Simulation summary

optPBE-vdW predicts that the (100) surface of Pt2PdNi6 (space group P42/mnm) (7.7 Å film) has a density of states within about 0.2 eV of the Fermi energy of 1.580 states/eV per atom, a spin polarization around the Fermi energy of -67.87 % and a maximum site-projected spin moment of 0.819 μ_B.